Calculated properties

m-hafnium dioxide, silicon substituting for hafnium paired with sulfur substituting for oxygen, charge -1, spin 1/2, on the O site with 4 Hf at a mean 2.20 Å, about C1 symmetry, nucleus: O with 1 Si at 1.70 Å and 2 Hf at 2.12 to 2.13 Å, 1.7 Å from the atom with the most spin; r2SCAN on HSE06 geometries (remark: this charge is never the stable one); quadrupole coupling eQVzz/h of ¹⁷O: 2.27 MHz; net spin on the atom (in its Voronoi cell): 0.047 electrons
monoclinic zirconium oxide, gallium substituting for zirconium paired with carbon substituting for oxygen, charge +2, spin 1/2, on the O site with 3 Zr at a mean 2.09 Å, about C1 symmetry, nucleus: O with 1 C at 1.34 Å and 2 Zr at 2.18 to 2.22 Å, 1.34 Å from the atom with the most spin; r2SCAN on HSE06 geometries; quadrupole coupling eQVzz/h of ¹⁷O: -6.85 MHz; net spin on the atom (in its Voronoi cell): 0.082 electrons
sapphire (aluminium oxide), rhodium substituting for aluminum, charge +2, spin 1, about C1 symmetry, nucleus: O with 1 Rh at 1.84 Å and 3 Al at 1.93 to 2.11 Å, 1.84 Å from the atom with the most spin; r2SCAN on HSE06 geometries; quadrupole coupling eQVzz/h of ¹⁷O: -3.26 MHz; net spin on the atom (in its Voronoi cell): 0.293 electrons